Calculated properties

We ran DFT (PBEsol) on WPt5 (P4/mmm) and found that its computed Eg is 0.00 eV.
When Y2SiC2N6 (C2/m, No. 12) is calculated with PBE0, the computed Eg is 4.34 eV.
When ordered Ge0.75Si0.25 (R3m, No. 160) (-1% (0001) biaxial strain) is calculated with GFN1-xTB (tight binding) (remark: doubtful: the gap is so narrow that the bands may be crossed or inverted), the computed Eg is 0.08 eV.
We ran M05-2X on NaAgF6 (R-3, No. 148) (-1% [1-100] uniaxial strain) and found that its computed Eg is 7.26 eV.
When HfCl2 (R3m, No. 160) is calculated with TPSSh, the computed Eg is 1.38 eV.
As measured, unstrained MgSe (zincblende, F-43m) has a band gap of 4.0 eV. We ran hybrid DFT (HSE06) on wurtzite MgSe (P6_3mc, No. 186) (+0.75% (11-20) biaxial strain) and found that its computed Eg is 3.63 eV.
When Cs4Cu3Ag (Pmm2, No. 25) (+2% (001) biaxial strain) is calculated with HISS, the computed Eg is 0.00 eV.
We ran r2SCAN0 on KPtO6I (P312) (+1.5% biaxial strain in the (11-20) plane) and found that its computed Eg is 4.83 eV.